Simulation summary

Task: estimate the PBEsol ΔSCF on r2SCAN+rVV10 geometries result for a Nb atom (bonded to 5 Cl, and to O of the surface) of intact adsorbed NbCl5 on a-HfO₂ (6.7 OH/nm²) (adsorbate coverage of 0.84 per nm²) (remark: its lab check passed, but had no case like this; one small patch, and a learned potential made the glass; its calibration, in a metal, may not carry over; a bond of the surface opens; less sure, as electrons probably drifted into a level that the hole pulls down; less sure for a transition metal in a compound).
Answer: Nb 3d5/2 core ionization energy (relative to the vacuum level of the surface with no adsorbate, calibrated using one experimental peak) 211.43 eV